{"compound": "CuGaSnTe4", "space_group": "I-4", "method": "HSE06", "calculated bandgap [eV]": 1.05}
{"compound": "ZnNiAl4O8", "space_group": "F-43m", "method": "r2SCAN+U", "heat of formation [eV atom⁻¹]": -2.86}
{"compound": "Be2PN3", "space_group": "Cmc2_1", "method": "r2SCAN+rVV10", "mass density [g/cm3]": 3.24, "signed distance to the hull of all other phases (positive above) [meV per atom]": -170, "E_coh per atom [eV atom⁻¹]": 5.51}
{"compound": "ZnAl2GeN4", "space_group": "Pmn2_1", "system": "temperature: 300", "method": "Boltzmann equation in PET-MAD, on a structure that the potential relaxed and DFT didn't", "wave-like tunneling fraction of κL at 300 K from the Boltzmann transport equation with a machine learning potential [%]": 0.25, "four-phonon scattering fraction for heat-carrying phonons at 300 K (BTE, MLIP) [%]": 2.6, "MFP below which phonons contribute 50% of κ_lat at 300 K (ML potential, BTE) [nm]": 459.3, "BTE-calculated a-axis lattice thermal conductivity κL at T = 300 K using a machine learning potential (MLP) [W/(m K)]": 71.75, "bb component of the lattice thermal conductivity tensor at 300 K (BTE with MLIP force constants) [W/(m K)]": 67.46, "c-axis lattice thermal conductivity at 300 K from the Boltzmann transport equation with a machine-learned potential [W/(m K)]": 71.70}
{"compound": "SrCuPF", "space_group": "P4/nmm", "method": "r2SCAN+rVV10", "net magnetization [μ_B/atom]": 0.00}
{"compound": "CoGaO3", "space_group": "C2/m", "system": "temperature: 300", "method": "HSE06", "lattice contribution to the thermal conductivity at 300 K, maximum over all directions (Boltzmann transport, HSE06) [W/(m K)]": 78.62, "HSE06-BTE average κ_lat at 300 K with no isotope scattering [W/(m K)]": 50.66, "4ph share of the total scattering rate of heat-carrying phonons at 300 K (HSE06 phonon BTE) [%]": 3.6, "MFP below which phonons contribute 50% of κ_lat at 300 K (HSE06, BTE) [nm]": 127.9, "phonon thermal conductivity along a at 300 K from the BTE with HSE06 force constants [W/(m K)]": 30.54, "κL along b at 300 K (BTE, HSE06) [W/(m K)]": 78.62}
{"compound": "Cs16NaLi7Ta8O32", "space_group": "P1", "system": "(101)-oriented surface", "method": "r2SCAN", "remark": "perhaps lowered by a distortion", "surface energy γ [J/m^2]": 0.24}
{"compound": "AgHgBeInTe4", "space_group": "I-4", "method": "G0W0 from r2SCAN (with r2SCAN's spin-orbit coupling added)", "calculated direct bandgap Eg,dir (G0W0 with SOC) [eV]": 0.86, "calculated energy difference between the lowest direct and fundamental quasiparticle gaps (G₀W₀ including spin–orbit coupling) [eV]": 0.00}